Within r2SCAN, Pd2NiSi (Cmcm) is found to have a hyperbolic window width of 0.00 eV and an absorptive part ε2 of the interband dielectric function averaged from 800 to 2500 nm of 34.